DFT results

Q: What does r2SCAN give for the strontium platinum gallium germanide SrPt2GaGe (P4/nmm, tetragonal)?
A: The hyperbolic window width is 0.00 eV and the mean imaginary part of the interband dielectric function from 800 to 2500 nm is 35.

Q: What does r2SCAN+rVV10 give for C14H20O3S (C2)?
A: The electron effective mass at 6° from the normal to the ab plane is 3.1 m₀ and the electron effective mass along a direction 6° from [100] is 15 m₀.

Q: What does r2SCAN give for the Sr-Pt-In compound Sr3Pt5In6 (Pmmn, orthorhombic)?
A: The Sr 4d contribution to N(EF) in states per eV per Sr atom is 0.43, the Pt 5d contribution to N(EF) in states per eV per Pt atom is 0.28, the In 5s contribution to N(EF) in states per eV per In atom is 0.072 and the In 5p contribution to N(EF) in states per eV per In atom is 0.53.

Task: estimate the r2SCAN result for Ti4CuZn (P4/mmm).
Answer: Ti 3d PDOS per atom integrated over occupied states 3.0, occupied Ti 3d band center relative to the Fermi level -1.50 eV, Cu 3d PDOS per atom integrated over occupied states 9.7, occupied Cu 3d band center relative to the Fermi level -3.61 eV, Zn 3d PDOS per atom integrated over occupied states 9.9 and occupied Zn 3d band center relative to the Fermi level -7.41 eV